Computed values

We ran r²SCAN on PdAu$_2$Hg (P4/mmm) and found that its net magnetic moment μ is 0.0 μB/atom. When NaReP2 (P63/mmc) is calculated with HSE, the calculated energy gap is 1.5 eV. We ran r²SCAN on TaSbO4 (P-1) and found that its net magnetic moment μ is 0.0 μB/atom. We ran r²SCAN on Ca$_3$PdGa$_5$ (P$\bar{6}$2m) and found that its solar absorptivity of a planar surface is 36 %, its negative of the ratio of the real to the imaginary part of the permittivity at 633 nm is 0.29, its power reflection coefficient at 633 nm is 62 %, its T$_{vis}$ (daylight, 10 nm thick film) is 30 %, its polarization contrast in reflectance at 633 nm is 2 points and its mean imaginary relative permittivity ε″ due to interband transitions in the 800–2500 nm range is 20.2. When PdCdAs (F$\bar{4}$3m) is calculated with r2SCAN+rVV10, from the optical spectrum, the ω$_p$,intra is 5.90 eV. We ran r²SCAN on NaVO$_2$(OH)$_2$ (C2) and found that its mean atomic volume is 12 A^3/atom. Experiment gives TiB (Pnma) a resistivity of 40 μΩ cm (rhombic). When TiB (Pnma) is calculated with GGA-PBEsol, the ρ(300 K) is 15 μΩ cm. We ran HSE on SrSeO$_3$ (Pnma) and found that its calculated energy gap is 5.3 eV.